Computed values

formula & system & method & force on copper directed back towards the surface at 13.26 fs [eV/Å] & force on copper directed back towards the surface at 26.16 fs [eV/Å] & force on copper directed back towards the surface at 42.32 fs [eV/Å] & force on copper directed back towards the surface at 57.3 fs [eV/Å] & force on copper directed back towards the surface at 78.98 fs [eV/Å] & force on copper directed back towards the surface at 102.49 fs [eV/Å] \\
\hline
bare Cu(110) & recoil ejection of Cu from the surface, kick 25° from the outward normal at a random open azimuth to the Cu atom, which has 7 Cu-Cu bonds to the surface and is outermost, 0.72 nm² cell at 0 K, one trajectory after a recoil of 6.516 eV & r2SCAN molecular dynamics & 1.28 & 1.62 & 1.82 & 1.45 & 1.37 & 1.14 \\